a Si vacancy near the interface of SiO2 on the polar faces of 4H-SiC (model 3) (0.6 Å into the 4H-SiC from interface 1, the Si face, (0001), of 4H-SiC against SiO2, at a site bonded to 3 C + 1 O) was studied in TASK (remark: one site in one model; includes a wider rearrangement of the stack; the same calculation in HSE06 missed its lab check), where its Hubbard U of the defect level, U_eff, with q = -2 as the middle charge state equals 1.18 eV and its Hubbard U of the defect level, U_eff, with q = -3 as the middle charge state equals 0.69 eV.
Within r2SCAN, H_i near the interfaces of the HfO2/SiO2/Si(110) stack (d = 6.5 Å into Si from interface 1, upper SiO2/Si(110) face, 2-fold Si coordination for q = +1, 1-fold for q = -1) (remark: one site in one model; the same calculation in HSE06 missed its lab check) is found to have a Hubbard U of the defect level, U_eff, with q = 0 as the middle charge state of -0.25 eV.
Si interstitial defect near the interface between SiO2 and the underlying Si3N4 (located 2.4 Å from interface 1 within a-Si3N4, at q = +2 bonded to 2 N + 1 O + 1 Si, at q = -2 bonded to 2 N + 1 Si) was studied in TASK (remark: one site in one model; includes a wider rearrangement of the stack; the defect moves or rebonds away from this site; its depth differs with its charge; the same calculation in HSE06 missed its lab check), where its Hubbard U of the defect level, U_eff, with q = 0 as the middle charge state equals 1.73 eV and its Hubbard U of the defect level, U_eff, with q = -1 as the middle charge state equals 0.11 eV.
Within TASK, substitutional Zn on an Hf site near the amorphous HfO2/amorphous InGaZn4O7 interface (a-HfO2 side, 5.9 Å from interface 1, site with 6 O nearest neighbors) (remark: one site in one model; includes a wider rearrangement of the stack; involves a charge at which the stack's own anions bond to each other; not converged with the cell's size; the same calculation in HSE06 missed its lab check) is found to have a Hubbard U of the defect level, U_eff, with q = -1 as the middle charge state of -0.88 eV.
Within r2SCAN, O interstitial defect in amorphous InGaZnO4 (at a site where it rests at charge 0 as a peroxide ion, with O bonded to Ga at 1.87 Å, Zn at 2.24 Å, and O bonded to Zn at 2.02 Å, Zn at 2.17 Å, In at 2.31 Å) (remark: a learned potential made the glass; not checked against measurements, and a related check on crystals missed; a single hole may be bound too weakly; one site in one model; includes a lasting rearrangement of the glass) is found to have a defect correlation energy U_eff of -0.12 eV.
Within HSE06, the hydrogen interstitial (H_i) in the vicinity of the Si(001)–SiO2 interface (structural model 2) (1.3 Å from interface 1 into the Si, q = +1: bonded to 2 Si, q = -1: bonded to 1 Si) (remark: one site in one model; this method missed its lab check) is found to have a Hubbard U of the defect level, U_eff, with q = 0 as the middle charge state of 0.33 eV.
Within TASK, an In vacancy near the heterointerface of In0.5Ga0.5As grown pseudomorphically on InP(001) (InP side of interface 1, d = 0.8 Å, NN = 2 As + 2 P) (remark: one site in one model; the defect moves or rebonds away from this site; not converged with the cell's size; the same calculation in HSE06 missed its lab check) is found to have a Hubbard U of the defect level, U_eff, with q = +2 as the middle charge state of -0.42 eV and a Hubbard U of the defect level, U_eff, with q = +1 as the middle charge state of 1.04 eV.
Within HISS, an O-vacancy defect near the HfO2(100) (orthorhombic)/Al2O3 (amorphous) interface (distance into orthorhombic HfO2 from interface 2: 2.8 Å, site with 4 Hf bonds) (remark: one site in one model; the same calculation in HSE06 missed its lab check) is found to have a Hubbard U of the defect level, U_eff, with q = 0 as the middle charge state of 1.73 eV and a Hubbard U of the defect level, U_eff, with q = -1 as the middle charge state of 0.28 eV.
a near-interface Ge vacancy in GeO2/Ge(001) (7.9 Å into the Ge from interface 1, Ge coordination 4) was studied in r2SCAN (remark: one site in one model; not converged with the cell's size; the same calculation in HSE06 missed its lab check), where its Hubbard U of the defect level, U_eff, with q = 0 as the middle charge state equals 0.32 eV, its Hubbard U of the defect level, U_eff, with q = -1 as the middle charge state equals 0.14 eV and its Hubbard U of the defect level, U_eff, with q = -2 as the middle charge state equals 0.51 eV.
Within TASK, a Ga vacancy near the interface of Al2O3 on In0.5Ga0.5As(110) (5.0 Å into the In0.5Ga0.5As from interface 1, the upper (110) face of In0.5Ga0.5As against Al2O3, at a site bonded to 4 As) (remark: one site in one model; includes a wider rearrangement of the stack; not converged with the cell's size; the same calculation in HSE06 missed its lab check) is found to have a Hubbard U of the defect level, U_eff, with q = -2 as the middle charge state of 0.17 eV.
Within r2SCAN, substitutional Fe on an Ga site near the amorphous Al2O3/amorphous InGaZnO4 interface (a-InGaZnO4 side, 0.4 Å from interface 2, site with 5 O nearest neighbors) (remark: one site in one model) is found to have a Hubbard U of the defect level, U_eff, with q = 0 as the middle charge state of 1.36 eV.
Within HSE06, substitutional Cu on an In site near the amorphous HfO2/amorphous In3GaZn2O8 interface (a-In3GaZn2O8 side, 0.6 Å from interface 2, site with 6 O nearest neighbors) (remark: one site in one model; includes a wider rearrangement of the stack; involves a charge at which the stack's own anions bond to each other; not converged with the cell's size; a broken-symmetry spin state) is found to have a Hubbard U of the defect level, U_eff, with q = +1 as the middle charge state of 0.03 eV.